Calculated properties

## CaMgSi$_{2}$O$_{6}$ with an amorphous structure, reaction Si-O + NH3 → Si-NH2 + H-O of one molecule with one Si-O bond, at one 1.7 Å bond picked for a low transition state, with the attacked Si bonded to 5 O, and the leaving O to 2 Si at an angle of 126° to the bond
transition-state theory on r2SCAN+rVV10 results
remark: not checked against measurements; a learned potential made the glass; other bonds change too; the search is unsure in glasses with a metal; includes the molecule's move from another atom, where it may react more easily; rough, as the saddle's unstable mode wasn't resolved; no tunnelling or back reaction
log10(k/s⁻¹) at 400 °C, with the molecule already next to the bond: 8.5
log10(k/s⁻¹) at 900 °C, with the molecule already next to the bond: 10.3

## N out-diffusion at the Al/Ni-terminated NiAl(110) surface, the most weakly bound atom of an adsorbed layer of 10.0 N atoms/nm² (7 per cell), with the others left on the surface, from its most stable site 2.15 to 4.3 Å deep to that up to 2.15 Å deep
rev-vdW-DF2 + harmonic transition-state theory results
remark: not checked against measurements; the layer reconstructs the surface, and other reconstructions may be lower
log₁₀[k(200 °C)/s⁻¹]: 12.5
log₁₀[k(300 °C)/s⁻¹]: 12.6
log₁₀[k(400 °C)/s⁻¹]: 12.6

## N out-diffusion at the Rh(100) surface, the most weakly bound atom of an adsorbed layer of 5.2 N atoms/nm² (3 per cell), with the others left on the surface, from its most stable site 2.15 to 4.3 Å deep to that up to 2.15 Å deep
BEEF-vdW + harmonic transition-state theory on rescaled rev-vdW-DF2 geometries and vibrations results
remark: not checked against measurements
log₁₀[k(200 °C)/s⁻¹]: 1.7
log₁₀[k(300 °C)/s⁻¹]: 3.6
log₁₀[k(400 °C)/s⁻¹]: 5.0

## indiffusion of atomic phosphorus at the silicon/titanium-terminated TiSi(210) surface, axes b < c < a, 1.0 P atoms/nm², from its most stable site on the surface to that up to 2.15 Å deep
BEEF-vdW + harmonic transition-state theory on rescaled rev-vdW-DF2 geometries and vibrations results
remark: not checked against measurements; a lower route may have been missed; the saddle leads to a state with a displaced host atom
log₁₀[k(200 °C)/s⁻¹]: -19.3
log₁₀[k(300 °C)/s⁻¹]: -13.8
log₁₀[k(400 °C)/s⁻¹]: -9.9

## S in-diffusion at the ferromagnetic Ni(100) surface, 1.8 S atoms/nm², from its most stable site on the surface to that 2.15 to 4.3 Å deep
rev-vdW-DF2 + harmonic transition-state theory results
remark: not checked against measurements; rough, as the saddle is mainly a motion of other atoms; the saddle leads to a state with a displaced host atom
log₁₀[k(200 °C)/s⁻¹]: -30.7
log₁₀[k(300 °C)/s⁻¹]: -23.1
log₁₀[k(400 °C)/s⁻¹]: -17.8

## N out-diffusion at the W(100) surface, 1.2 N atoms/nm², from its most stable site 2.15 to 4.3 Å deep to that up to 2.15 Å deep
r2SCAN+rVV10 + harmonic transition-state theory on rescaled rev-vdW-DF2 geometries and vibrations results
remark: the same calculation in rev-vdW-DF2 missed its lab check
log₁₀[k(200 °C)/s⁻¹]: 3.2
log₁₀[k(300 °C)/s⁻¹]: 4.9
log₁₀[k(400 °C)/s⁻¹]: 6.1

## gas-phase reaction CH3CH2NH2 → C2H4 + NH3
transition-state theory on CCSD(T)//PBE0-D3(BJ) with Lindemann falloff results
remark: the same calculation in ωB97M-V missed its lab check on main-group rates
lg(k/s⁻¹) at 300 °C in 100 Pa of N$_{2}$: -12.7

## La$_{2}$Si$_{2}$O$_{7}$ with an amorphous structure, reaction Si-O + HCl → Si-Cl + H-O of one molecule with one Si-O bond, at one 1.69 Å bond picked as typical, with the attacked Si bonded to 4 O, and the leaving O to 2 Si and 1 La at angles of 90° and 135° to the bond
transition-state theory on r2SCAN+rVV10 results
remark: not checked against measurements; a learned potential made the glass; other bonds change too; the search is unsure in glasses with a metal; the highest of 3 saddles; includes the molecule's move from another atom, where it may react more easily; leaves out any barrier to the bond's final parting; no tunnelling or back reaction
log10(k/s⁻¹) at 400 °C, with the molecule already next to the bond: 12.2
log10(k/s⁻¹) at 900 °C, with the molecule already next to the bond: 12.7

## B migration toward the Si-terminated (021) face of ZrSi$_{2}$ from below, axes c < a < b, 1.6 B atoms/nm², from its most stable site 2.58 to 5.16 Å deep to that up to 2.58 Å deep
RPBE + harmonic transition-state theory on rescaled rev-vdW-DF2 geometries and vibrations results
remark: not checked against measurements; metastable, as a structure with a displaced host atom lies lower; the saddle leads to a state with a displaced host atom
log₁₀[k(200 °C)/s⁻¹]: 6.2
log₁₀[k(300 °C)/s⁻¹]: 7.3
log₁₀[k(400 °C)/s⁻¹]: 8.1

## Ta$_{2}$O$_{5}$ with an amorphous structure, reaction Ta-O + CH3OH → Ta-OCH3 + H-O of one molecule with one Ta-O bond, at one 1.9 Å bond picked for a low transition state, with the attacked Ta bonded to 6 O, and the leaving O to 2 Ta at an angle of 130° to the bond
transition-state theory on r2SCAN+rVV10 results
remark: not checked against measurements; a learned potential made the glass; other bonds change too; may be several orders of magnitude too high; the search is unsure in glasses with a metal; the attacked bond doesn't fully break; no tunnelling or back reaction
log10(k/s⁻¹) at 25 °C, with the molecule already next to the bond: 8.3
log10(r/s⁻¹) for the per-bond rate r at 25 °C and an equilibrium gas pressure of 1 bar: 2.3

## InGaZnO$_{4}$ with an amorphous structure, reaction Ga-O + H2O → Ga-OH + H-O of one molecule with one Ga-O bond, at one 1.91 Å bond picked for a low transition state, with the attacked Ga bonded to 5 O, and the leaving O to 2 Ga and 1 In at angles of 104° and 105° to the bond
transition-state theory on r2SCAN+rVV10 results
remark: not checked against measurements; a learned potential made the glass; other bonds change too; may be several orders of magnitude too high; the search is unsure in glasses with a metal; includes the molecule's move from another atom, where it may react more easily; a higher saddle may lie on the way; no tunnelling or back reaction
log10(k/s⁻¹) at 25 °C, with the molecule already next to the bond: -2.1

## S migration toward the Si-terminated (10-12) face of TaSi$_{2}$ from below, 1.0 S atoms/nm², from its most stable site up to 2.15 Å deep to that on the surface
RPBE + harmonic transition-state theory on rescaled rev-vdW-DF2 geometries and vibrations results
remark: not checked against measurements; a host atom moved far off its site; metastable, as a structure with a displaced host atom lies over 1 eV lower; a lower route may have been missed
log₁₀[k(200 °C)/s⁻¹]: 7.0
log₁₀[k(300 °C)/s⁻¹]: 8.1
log₁₀[k(400 °C)/s⁻¹]: 8.8

## near-surface diffusion of atomic N into the Ru(10-11) slab, 1.5 N atoms/nm², from its most stable site on the surface to that up to 2.15 Å deep
RPBE + harmonic transition-state theory on rescaled rev-vdW-DF2 geometries and vibrations results
remark: the same calculation in rev-vdW-DF2 missed its lab check
log₁₀[k(200 °C)/s⁻¹]: -11.1
log₁₀[k(300 °C)/s⁻¹]: -6.9
log₁₀[k(400 °C)/s⁻¹]: -4.0

## amorphous GeS2, reaction S-S + NH3 → S-NH2 + H-S of one molecule with one S-S bond, at one 2.06 Å bond picked as typical, with the attacked S bonded to 1 S and 1 Ge, and the leaving S to 1 S and 1 Ge at an angle of 94° to the bond
transition-state theory on r2SCAN+rVV10 results
remark: not checked against measurements; a learned potential made the glass; other bonds change too; may be several orders of magnitude too high; the highest of 2 saddles; includes the molecule's move from another atom, where it may react more easily; no tunnelling or back reaction
log10(k/s⁻¹) at 25 °C, with the molecule already next to the bond: -23.4

## H out-diffusion at the Ti(0001) surface, 1.9 H atoms/nm², from its most stable site up to 2.15 Å deep to that on the surface, no tunneling
RPBE + harmonic transition-state theory on rescaled rev-vdW-DF2 geometries and vibrations results
remark: the same calculation in rev-vdW-DF2 missed its lab check; magnetic, but relaxed without spin
log₁₀[k(200 °C)/s⁻¹]: 9.2
log₁₀[k(300 °C)/s⁻¹]: 9.9
log₁₀[k(400 °C)/s⁻¹]: 10.4

## Nb$_{2}$O$_{5}$ with an amorphous structure, reaction Nb-O + CH3OH → Nb-OCH3 + H-O of one molecule with one Nb-O bond, at one 2.05 Å bond picked for a low transition state, with the attacked Nb bonded to 6 O, and the leaving O to 2 Nb at an angle of 135° to the bond
transition-state theory on r2SCAN+rVV10 results
remark: not checked against measurements; a learned potential made the glass; the search is unsure in glasses with a metal; the attacked bond doesn't fully break; no tunnelling or back reaction
log10(k/s⁻¹) at 400 °C, with the molecule already next to the bond: 5.7
log10(r/s⁻¹) for the per-bond rate r at 400 °C and an equilibrium gas pressure of 1 bar: 2.4
log10(k/s⁻¹) at 900 °C, with the molecule already next to the bond: 8.8
log10(r/s⁻¹) for the per-bond rate r at 900 °C and an equilibrium gas pressure of 1 bar: 3.0